{"compound": "hexagonal BN", "system": "pair made of N on the B site and a substitutional O impurity at the N site, at the measured lattice, charge 0, spin 1/2, about Cs symmetry, nucleus: N with 2 N at 1.39 Å, part of the defect and with the most spin", "method": "HSE", "p-projected spin magnetization within the atom's PAW sphere [electrons]": 0.498}
{"compound": "aqueous conversion of [Hg(NO3)(OH)(H2O)2] (distorted seesaw, singlet, ligand bound by 1 O) to [Hg(NO3)(OH)(H2O)] (T-shaped, singlet, ligand bound by 1 O)", "system": "balanced by liquid water; ligand, in any protonation state: nitrate", "method": "ωB97M-V/SMD//B3LYP-D4 with no outer waters", "remark": "not checked against measurements", "standard Gibbs free energy change at 25 °C [kJ/mol]": -4.0}
{"compound": "Ge(110), with one H on each top Ge atom", "system": "etch step (*Ge)(*GeH)GeF2 + H2O(g) → (*GeH)GeF2(OH) + *GeH (H2O breaking the Ge-Ge back bond; once the site has reacted with 1 HF), 1.36 nm² cell", "method": "HSE06-D3(BJ)//r²SCAN+rVV10", "remark": "not checked against measurements", "ΔE_ads prior to reaction (< 0 when bound) [eV]": -0.25, "E(product) − E(separated reactants) [eV]": -0.19}
{"compound": "TiN(111)/orthorhombic Hf0.5Zr0.5O2/TiN(111) stack with 5.6 additional O atoms per nm²", "system": "O atom (bonded to 1 Ti at 1.92 Å and 2 Zr at 2.00 to 2.06 Å; 2.5 Å from the defect's centre; 1.9 Å into the orthorhombic Hf0.5Zr0.5O2 from the electrode's outer plane that the polarization points away from) at interstitial N (1.4 Å outside the electrode's outer plane that the polarization points away from) in a stack", "method": "r²SCAN", "remark": "one small model of the interface; the oxide has a head-to-head domain wall; includes a wider rearrangement of the stack; atoms move off their sites", "Bader charge on O in the ground state [e]": -1.26, "core-hole-induced increase in on-site electron occupation for bands within about 1 eV of EF": -0.01}